When a neutral C vacancy (site 4 of 4) in Sn5C4Ge [Cm] (30-atom cell, from the pure elements) is calculated with DFT (LDA) (remark: doubtful: it includes the strain energy of another functional's geometry), the formation energy is -0.43 eV.
We ran r2SCAN+D3(BJ)-ATM on V_N[0] (next to 2 Ge and 2 Si) in Si2GeN4 [Imma, No. 74] (28-atom supercell, referenced to the pure elements) and found that its formation energy is 4.57 eV.
When V_C[0] in Si5C [P-6m2, No. 187] (silicon-rich, 36 atoms/cell) is calculated with PET-OMat-S (machine-learned potential), the formation energy is 1.00 eV.
When a neutral Tl interstitial in Tl4GeSnF12 [P-3m1] (36-atom cell, from the pure elements) is calculated with DFT-r2SCAN, the formation energy is 2.31 eV.
When V_Ti[0] (site 2 of 5) in ordered TiSi0.75Ge0.25 [P2/m, No. 10] (32-atom supercell, referenced to the pure elements) is calculated with PET-OMAD-S (machine-learned potential), the formation energy is 1.37 eV.
We ran rSCAN on Ge_Si[0] (6-fold site) in ordered Ge0.5Si2.5N4 [F-43m, No. 216] (28-atom supercell, referenced to the pure elements) (remark: doubtful: it includes the strain energy of another functional's geometry) and found that its formation energy is 2.78 eV.
We ran PBE+D3(BJ) on V_S[0] (site 2 of 4) in SnSSe [P3m1, No. 156] (36-atom supercell, referenced to the pure elements) and found that its formation energy is 1.41 eV.
When a neutral Se-on-S antisite in Pt3S2Se4 [C2/m] (27-atom cell, from the pure elements) is calculated with r2SCAN+rVV10, the formation energy is 0.08 eV.
We ran PET-MAD-S 1.6 (machine-learned potential) on Hf_Ba[0] in cubic BaHfS3 (40-atom supercell, referenced to the pure elements) and found that its formation energy is 7.36 eV.
We ran r2SCAN+D3(BJ) on v_Se[0] in VSeO4 [P21/c, No. 14] (48-atom supercell, referenced to the pure elements) (remark: doubtful: it includes the strain energy of another functional's geometry) and found that its formation energy is 1.04 eV.
When a neutral O vacancy (site 2 of 4) in Hf4SnGeSi2O16 [P-4m2] (24-atom cell, from the pure elements) is calculated with RPBE (remark: doubtful: it includes the strain energy of another functional's geometry), the formation energy is 2.49 eV.
We ran DFT-PBEsol on a neutral Br-on-Ag antisite in NaAgClBr [R3m] (28-atom cell, from the pure elements) and found that its formation energy is 0.89 eV.